CH$_2$CN* → CH$_2$* + CN* over Ni-terminated δ-Ni$_2$Si (100) (b < a < c) by rev-vdW-DF2 (remark: this method missed its lab check) => activation barrier relative to the adsorbed reactant 1.04 eV
gas-phase reaction MoCl5 + Si(OH)2(OSiH3)2 → Mo(OSi(OH)(OSiH3)2)Cl4 + HCl, second reactant: a molecular model of a geminal silanol; surface modeled: silica by PBE0-D3(BJ)//ωB97X-D3(BJ) (remark: not checked against measurements) => ΔH$_{rxn}$ at 298 K -44.2 kJ/mol
an isolated pair of neutral N and Ti atoms, lowest electronic state found, relative to the separate atoms by scalar-relativistic PBE0 (remark: not checked against measurements) => pair potential V(r) at r = 0.35 Å 962.5 eV, pair potential V(r) at r = 0.4 Å 697.4 eV, pair potential V(r) at r = 0.45 Å 518.5 eV, pair potential V(r) at r = 0.5 Å 386.6 eV, pair potential V(r) at r = 0.6 Å 210.6 eV, pair potential V(r) at r = 0.7 Å 114.1 eV
one Pd adatom on pseudomorphic 2 ML Pd/Ru(0001) by transition-state theory on RPBE with r2SCAN+rVV10's prefactor (remark: not checked against measurements; the added element's arrangement is assumed; only a scale, as the barrier is under 3 kT) => per-path rate constant for hopping in the lowest-barrier direction at 100 °C 1e+11 s⁻¹, per-path rate constant for hopping in the lowest-barrier direction at 250 °C 2.3e+11 s⁻¹, per-path rate constant for hopping in the lowest-barrier direction at 400 °C 3.6e+11 s⁻¹
an N dangling bond (backed by two Ga and one Al) with O in place of the N near the interface of SiO2 on the polar faces of Al0.25Ga0.75N, 1.1 Å into the Al0.25Ga0.75N from interface 2, the N face, (000-1), of Al0.25Ga0.75N against SiO2 by HISS (remark: one site in one model; not checked against measurements) => passivation reaction energy (negative if exothermic) exchanging atoms with O2 molecules and N2 molecules (Fermi level at mid-gap of Al0.25Ga0.75N) -4.56 eV
bare Ir(111) slab, N atom (bonded to 2 N, and to Ir of the surface) of intact adsorbed benzotriazole, θ = 0.98 nm⁻² by RPBE ΔSCF on r2SCAN+rVV10 geometries (remark: not checked against measurements) => core-level N 1s binding-energy shift (relative to N bonded to 2 N in gaseous benzotriazole, after adding the adsorbate-free surface's work function) -1.39 eV
clean GaAs(001)-c(4×4)β surface, reaction H2(g) → H* + H* (dissociative adsorption) at the two atoms of one dimer (bare As and bare As), central member of a block of dimers, supercell area 1.28 nm² by HSE06-D3(BJ)//r2SCAN+rVV10 (remark: r2SCAN+rVV10 missed its lab check on barriers) => activation barrier from the adsorbed state 2.18 eV, transition-state energy relative to the separated reactants 2.12 eV, overall energy barrier (largest rise from any state to a later one) 2.18 eV
free-standing ($\bar{1}$01) slab of monoclinic (P21/c) Hf$_{0.5}$Zr$_{0.5}$O$_2$ with 8 cation layers, cations ordered in alternating Hf and Zr planes, 3 H$_2$O per surface, in-plane cell area 35 Å² by one-shot HSE06 on r2SCAN+rVV10 orbitals and geometries (remark: not checked against measurements; sensitive to the arrangement of H; the k-mesh can miss a band edge) => E$_{vac}$ − E$_{CBM}$(bulk) averaged over both faces 1.63 eV
NbO (Pm-3m) by r2SCAN+rVV10//rev-vdW-DF2 (remark: not checked against measurements; has imaginary modes) => harmonic-phonon reaction enthalpy for formation from solid Nb and O$_2$ gas (298 K, 1 bar) -2.260 eV per atom
amorphous In-Zn oxide (In:Zn = 1:3), O atom (neighbours Zn at 1.93 Å (which has 4 O), Zn at 1.98 Å (4 O), Zn at 2.05 Å (4 O), In at 2.22 Å (6 O); 2.14 Å from the defect) at an O vacancy (charge +2; the missing O was bonded to 3 In and 1 Zn; nearest metals Zn at 1.7 Å, In at 2.6 Å, In at 2.7 Å, In at 2.8 Å and Zn at 3.2 Å) by r2SCAN (remark: such values missed their lab check; a learned potential made the glass; includes a lasting rearrangement of the glass) => NQCC C_Q for ¹⁷O 2.01 MHz, asymmetry parameter of the nuclear quadrupole interaction 0.34
reaction Ti(CH3CH(CH3)O)4(g) + 2 SiH2Cl2(g) → TiSi2(s) + 4 CH3C(CH3)O(g) + 2 H2(g) + 4 HCl(g) by optB88-vdW//rev-vdW-DF2 (remark: this method missed its lab check, putting depositions too far uphill) => ΔE$_{elec}$ of reaction 9.04 eV, Gibbs reaction energy at 200 °C, all gases at 1 bar each 3.43 eV, Gibbs reaction energy at 300 °C, all gases at 1 bar each 2.42 eV, Gibbs reaction energy at 400 °C, all gases at 1 bar each 1.41 eV
H interstitial in an amorphous In-Ga mixed oxide (In:Ga = 2:1 by moles of metal), Fermi energy at E$_C$, chemical potential set by ½H$_2$ by HSE06 (relaxed in HSE06) (remark: a learned potential made the glass; not checked against measurements) => σ(E$_f$) over sites, q = +1 0.23 eV, intersite standard deviation of the energy of formation at charge -1 (hydride centres only at charge -1) 0.31 eV